Computed values

Formula, Symmetry, Functional, Remark, Formation energy [eV per atom]
NiCu6Al7, P2/m, DFT (LDA), doubtful: it includes the strain energy of another functional's geometry, -0.26